Formula, Space group, System, Method, Remark, Result
alpha-quartz silica, P3221, "pair made of the O vacancy and a Sn-for-Si substitution (V_O–Sn_Si), μ_tot(q = 0) = 0 μB, μ_tot(q = -1) = 1 μB", HISS, such values missed their lab check, 0 K emission peak width (FWHM) for capture of a VBM hole by the -1 charge state 0.60 eV
"rupture of the Ge–N linkage of Ge(OH)3-NHGe(OH)3, a molecular model of the oxidised germanium nitride surface, by the F⁻ anion in aqueous medium", -, "3 additional explicit water molecules, 1 M etchant, associative mechanism", ωB97M-V/C-PCM//B3LYP-D4, this method missed its lab check; the change with temperature is unreliable, log10 of the per-bond transition state theory rate in s⁻¹ at 80 °C in 1 M etchant 5.4
cubic magnesium oxide, Fm-3m, "Fe-for-Mg substitution (Fe_Mg), defect charge +1, spin moment 5 μB, phonon-electron scattering not included", PBEsol (partly with r2SCAN force constants) + T-matrix and Boltzmann transport, the same calculation in r2SCAN missed its lab check on dopants that give free carriers; the defect's scattering is probably a little low; leaves out scattering by the defect's spin or reorientation, "lattice heat conductivity for 1 × 10¹⁷ defects per cubic centimetre at 300 K 54.2 W/m·K; lattice thermal conductivity κL (300 K, 1e18 defects/cm³) 54.1 W/m·K; lattice heat conductivity for 1 × 10¹⁹ defects per cubic centimeter at 300 K 52.9 W/m·K; phonon thermal conductivity at 300 K and a defect density of 1 × 10²⁰ cm⁻³ 45.3 W/m·K; kL (300 K, defect conc. 1e21 cm⁻³) 26.6 W/m·K"
the reaction NH3* → NH2* + H* on Mo(110) precovered with 7.1 NH per nm², -, 1.12 nm² cell, harmonic transition-state theory on optB88-vdW//rev-vdW-DF2, the same calculation in rev-vdW-DF2 missed its lab check on clean surfaces' barriers; the layer rearranges into a lower form than its reference; the layer has a lower arrangement that the search missed; counts from the reactant's rearranged layer; the search may have missed a lower arrangement of the layer, log10(kf/s⁻¹) at 200 °C 7.0; log10(kf/s⁻¹) at 300 °C 7.9; log10(kf/s⁻¹) at 400 °C 8.6
a-Si3N4 with 4.3 NH2/nm² and 4.3 NH/nm², -, "reaction N-H* + Si2Cl6 → N-Si(SiCl3)Cl2* + HCl, 10 Pa gas pressure, 1.16 nm² cell", transition-state theory on HSE06-D3(BJ)//r2SCAN+rVV10, r2SCAN+rVV10 missed its lab check on sticking probabilities; its edge-sharing tetrahedra may be unusually reactive; one patch of a glass that a learned potential made; the slab has a lower form, log10 of the reaction probability per surface collision at 250 °C -0.1
gaseous CH2SiH3, -, name: silylmethyl radical, binary-encounter-Bethe (BEB) theory on Hartree-Fock orbitals with an ωB97M-V threshold, not checked against measurements, electron impact energy at maximum σ_ion 66 eV
melt-quenched amorphous InGaZnO4 (quench rate 270 K/ps), -, "O atom (bonded to 2 In and 1 Ga; to 3 In and 1 Ga without the defect; 3.84 Å from the defect) at an O vacancy (charge +2; the missing O was bonded to 1 In and 3 Zn; nearest metals Zn at 1.9 Å, Zn at 2.1 Å, In at 2.6 Å, Zn at 2.9 Å and Ga at 3.3 Å)", LAK on r2SCAN geometries, such values missed their lab check; a learned potential made the glass; includes a lasting rearrangement of the glass, ¹⁷O C_Q 4.78 MHz
elementary step Ti(CH3)Cl3* + * → Ti(CH2)Cl3* + H* on C54-TiSi2(111) with Si termination, -, -, optB88-vdW//rev-vdW-DF2, this method puts whole depositions too far uphill, reaction energy at infinite separation of the adsorbed species 0.15 eV
the reaction CoH(PF3)2* → CoH(PF3)* + PF3* on Co(0001), -, -, r2SCAN+rVV10//rev-vdW-DF2, the same calculation in rev-vdW-DF2 missed its lab check; an earlier saddle may be higher; the saddle is mainly another motion than the bond's breaking, energy barrier for the surface reaction from the adsorbed initial state 0.28 eV
interstitial C at the metastable form of the coincidence interface of Al-terminated θ-CuAl2(001) with N-terminated WC-type TaN(0001), -, "one solute atom per 1.08 nm², matched at 3:15 surface cells, rotated by 15°, TaN strained by 0.1% and -3.7%", DFT-r2SCAN, "not checked against measurements; an idealized interface, with no sites tried inside the TaN; the clean interface may be only metastable; a lower structure may exist", "segregation energy of the most favorable segregation site, with respect to an interstitial site in bulk CuAl2 (negative for binding) -0.43 eV"
bare (0001) face of ruthenium, -, "reaction Mo(MeCp)(CO)2(NO) → Mo(MeCp)(CO)(NO)* + CO* (Mo(MeCp)(CO)2(NO) = dicarbonyl(methylcyclopentadienyl)(nitrosyl)molybdenum), 10 Pa gas pressure, 1.01 nm² cell", transition-state theory on rev-vdW-DF2//r2SCAN+rVV10, this method missed its lab check on sticking probabilities; a structure isn't fully relaxed, "Arrhenius activation energy Ea with the adsorbed state as initial state, T = 250 °C 0.51 eV; log10 of the surface reaction rate constant relative to the adsorbed state, k in s⁻¹, T = 250 °C 8.8; log10 of the back-reaction rate constant in s⁻¹ at 250 °C 3.3; log10 of the reaction probability per surface collision at 250 °C 0.0"
otherwise H-terminated Si(110), -, "reaction SnCl2(g) → SnCl2* (addition to dangling bonds; the Sn atom bridges the two sites) at two bonded surface atoms (bare Si and bare Si), surface supercell of 1.25 nm²", rev-vdW-DF2//r2SCAN+rVV10, not checked against measurements, E_rxn (product vs. separated reactants) -0.91 eV